Computed values

third transition state in the aqueous cleavage of the B-N bond of B(OH)2-NHBH2 (a cluster model of boron nitride) by HF, 3 further explicit waters, etchant at 1 mol/L, associative path; at this point: B-N breaks
functional: B3LYP-D4/C-PCM
B–N distance to the leaving group: 1.897 Å
magnitude of the imaginary wavenumber: 212 cm^-1

the third transition state in the aqueous cleavage of the B-N bond of B(OH)2-NHB(NH2)2 (a cluster model of boron nitride) by OH⁻, 3 further explicit waters, etchant at 1 mol/L, associative path; at this point: B-N breaks
functional: B3LYP-D4/C-PCM
B–N distance to the leaving group: 2.028 Å
magnitude of the imaginary wavenumber: 262 cm^-1

transition state of the gas-phase ligand exchange Cu(iPr-amd) + BH3 → CuH + BH2N(C(CH3)(NCH(CH3)2))(CH(CH3)2), singlet path, step 2 of 2; iPr-amd: N,N'-diisopropylacetamidinate
functional: ωB97X-D3(BJ)
boron–nitrogen distance for the bond that the reaction forms: 1.49 Å
Mayer bond order (MBO) of the B–N bond created during the reaction: 0.96

third intermediate in the aqueous cleavage of the B-N bond of B(OH)2-NHBH2 (a cluster model of boron nitride) by H3PO4, 3 further explicit waters, etchant at 1 mol/L, associative path; at this point: adduct
functional: B3LYP-D4/C-PCM
B–N distance to the leaving group: 1.703 Å

gaseous B(NMe3)⁺, singlet, cation of: (trimethylamine)boron
functional: ωB97X-D3(BJ)
r(B-N): 1.526 Å

third transition state in the aqueous cleavage of the B-N bond of B(NH2)(OH)-NHB(NH2)2 (a cluster model of boron nitride) by OH⁻, 3 further explicit waters, etchant at 1 mol/L, associative path; at this point: B-N breaks
functional: B3LYP-D4/C-PCM
B–N distance to the leaving group: 2.123 Å
magnitude of the imaginary wavenumber: 277 cm^-1

the first intermediate in the aqueous cleavage of the B-N bond of B(OH)2-NHSiH3 (a cluster model of SiBN) by F⁻, 3 further explicit waters, etchant at 1 mol/L, associative path; at this point: adduct
functional: B3LYP-D4/C-PCM
B–N distance to the leaving group: 1.524 Å
B–F bond distance (new bond): 1.473 Å
angle of the new bond relative to the bond to the leaving group: 112 °